Computed values

ottemannite (Sn₂S₃), +1.5% uniaxial strain along [010] by DFT-r2SCAN (remark: without LO-TO splitting) -> top optical phonon 318 cm⁻¹
LaScMo10 (I4/mmm) by PET-OMAD-S (machine-learned potential) -> bulk modulus 168 GPa
KAlC₂O₆ (R3̄) by WC (remark: doubtful: it includes the strain energy of another functional's geometry) -> energy of formation -2.00 eV per atom
In₃S₂ (R3̄m) by PET-OMat-S (machine-learned potential) -> volume 25.6 Å³ per atom
PtCd3 (C2/m) by DFT-PBEsol -> density of states within about 0.2 eV of the Fermi level 0.352 states/eV per atom, mean Fermi velocity 8.841 10⁵ m/s
Ge₅Si₂C (Cmm2) by MACE-MPA-0 (machine-learned potential) -> lowest optical phonon at the zone centre (negative if imaginary) 87.23 cm⁻¹
InNi₂Si₂ (I4/mmm) by DFT-PBEsol (remark: without LO-TO splitting) -> top optical phonon 456 cm⁻¹
BaAl₂S₄ (I422) by SG4 -> volume 24.6 Å³ per atom
Ga₂SnGeSe₂ (Cm) by rVV10 -> density 4.892 g/cm³, mean distance to the nearest neighbour 2.552 Å, mean distance from Ge to its 4 nearest neighbours 2.562 Å, mean distance from Sn to its 4 nearest neighbours 2.612 Å
Zr₃Au₆Fe₂Co (C2/m) by DFT-r2SCAN -> density of states within about 0.4 eV of the Fermi level 0.597 states/eV per atom, shear modulus (Hill average) 44.38 GPa, Young's modulus (Hill average) 122.8 GPa, Poisson's ratio (Hill average) 0.383, longitudinal speed of sound in a polycrystal 4.128 km/s, transverse speed of sound in a polycrystal 1.797 km/s
CoPt3Al4 (R3) by r2SCAN+rVV10 -> calculated band gap 0.00 eV
In₂Ga₃Ge (Pm) by DFT-PBEsol (remark: doubtful: the differences between the cells may be largely numerical noise or rounding) -> highest zone-centre vibration of the computed cell 147.0 cm⁻¹
Be4CdZn3S8 (P3m1) by DFT-PBEsol -> calculated band gap 2.19 eV
ZnN₆ (C2) by DFT-r2SCAN -> lattice constant a 10.97 Å, lattice constant b 5.633 Å, density 2.516 g/cm³, mean distance to the nearest neighbour 1.279 Å, β of the conventional cell 117.4 °, shortest distance from N to its first shell of neighbours 1.133 Å
Sr₂Zn₂In₂GaPb₃ (C2) by DFT-PBEsol -> elastic Debye temperature 142.9 K
Al₂InGaTe₂SeS (Cm) by LAK (remark: doubtful: it includes the strain energy of another functional's geometry) -> energy of mixing from In3GaTe2SeS and Al3GaTe2SeS in the Cm structure -3.723 meV/atom
Sn₃Pb₃S₂Se₄ (C2) by TPSSh (remark: doubtful: the run may have ended in a false, metastable or unconverged electronic or spin state) -> calculated smallest direct gap 0.160 eV
K2MnCl4Br2 (I4/mmm), -1.2% biaxial strain in the (001) plane by DFT-PBEsol (remark: without LO-TO splitting) -> top optical phonon 350 cm⁻¹
Y₃AlIn₂O₉ (Cc) by DFT-HSE06 (remark: doubtful: it includes the strain energy of another functional's geometry) -> energy of mixing from YInO3 and YAlO3 in the P63cm structure -6.854 meV/atom
CuAlGaS₃Br (Cm) by PET-MAD-S 1.6 (machine-learned potential) -> transverse speed of sound in a polycrystal 2.613 km/s, elastic Debye temperature 311.1 K
WTaAl₁₀ (P312) by WC -> volume 15.6 Å³ per atom
Cd₅S₂Te₃ (I4̄m2) by DFT-HSE06 -> mean electron mass 0.12 electron masses
Ba2SrLa3Ca6 (I4mm) by HSE12s -> calculated band gap 0.00 eV
Sn₅Te (C2/m) by DFT-PBEsol -> density of states within about 0.2 eV of the Fermi level 0.496 states/eV per atom, shear modulus (Hill average) 18.73 GPa, Young's modulus (Hill average) 50.47 GPa, Poisson's ratio (Hill average) 0.347, longitudinal speed of sound in a polycrystal 3.259 km/s, transverse speed of sound in a polycrystal 1.578 km/s
MoV (Pm3̄m) by PET-OMat-S (machine-learned potential) -> energy of formation -0.12 eV per atom
TiCoAgCu (P4mm), at 4 GPa by HSEsol -> calculated band gap 0.00 eV
Ti₂MoS₄Se₂ (P6̄m2), on the lattice of W2MoS4Se2 by rVV10 -> mean distance to the nearest neighbour 2.471 Å, mean distance from the Ti site to its 6 nearest neighbours 2.432 Å
Sc₂InGaN₄ (C2/m) by DFT-PBEsol -> energy of formation -0.97 eV per atom
SrB₂SiO₆ (R3̄) by MACE-MPA-0 (machine-learned potential) -> energy of formation -2.83 eV per atom
Sn₃SSe₃Te₂ (P3m1) by r2SCAN+D3(BJ) -> energy of formation -0.32 eV per atom
B2 VRu (Pm3̄m), -3% biaxial strain in the (111) plane, other dimensions held by DFT-r2SCAN -> mean distance to the nearest neighbour 2.517 Å, shortest distance from V to its first shell of neighbours 2.517 Å, longest distance from V to its first shell of neighbours 2.586 Å
LiGa2Ge (P4/mmm) by rVV10 -> density of states within about 0.2 eV of the Fermi level 0.301 states/eV per atom